Sm₂(CN₂)₃ (R3̄c, #167) / HSE06 / cell volume per atom 17.5 Å3/atom
Zn6VO4(PO4)3 (P1) / HSE06 / calculated band gap E_g 5.19 eV
Nd₆TbSe₈ (Fm3̄m, #225) / Meep, on r²SCAN / extinction ratio of the wire grid at 365 nm 7.9 dB / WGP transmittance at 365 nm 80 %
B₆As (R3̄m, #166) / HSE06 / κ_L along a at 300 K (HSE06, BTE) 163.17 W/m-K / κ_L along b at 300 K (BTE, HSE06) 163.17 W/m-K / c-axis κ_l at T = 300 K obtained by solving the BTE at the HSE06 level 132.22 W/m-K / Λ_50 at 300 K (phonon BTE, HSE06) 631.2 nm / average lattice thermal conductivity without isotope scattering at 300 K from the Boltzmann transport equation using HSE06 165.58 W/m-K / fractional four-phonon scattering rate Γ_4/Γ_tot of heat-carrying phonons at 300 K from the HSE06 Boltzmann transport equation (BTE) 1.0 %; vs measured: thermal conductivity 1.2 W/(cm K) (single crystal, 298 K)
perovskite NaSbO₃ (Pnma, #62) / r2SCAN / bulk modulus K 150 GPa
Na₄NiO₄ (P1̄, #2) / r²SCAN+U / site magnetic moment (max.) 1.25 μ_B / magnetisation μ_0M 0.20 T
Sr₃Ge₂O₇ (P2₁/c, #14), (201̄) facet / r²SCAN+rVV10 / surface energy per unit area 0.95 J/m²
CuZnW₂O₈ (P1, #1) / r²SCAN, with HSE06's ε∞ / highest optical phonon frequency for q → 0 including the nonanalytic term 937 cm-1 / zero-frequency birefringence 0.99